Computed values

HSE06 on r²SCAN geometries run on underdense amorphous InGaZnO4 of density 5.53 g/cm³, In atom (bonded to 6 O; 3.75 Å from the defect) at interstitial H (charge -1; as H on metal; nearest metals In at 1.8 Å, In at 2.3 Å, Ga at 3.2 Å, Zn at 3.5 Å and Ga at 3.5 Å) (remark: such values missed their lab check, which had only other elements; a learned potential made the glass; usually not the lowest form at this charge; the sign means little, as η is near 1) finished: quadrupole coupling C_Q of ¹¹⁵In = 222 MHz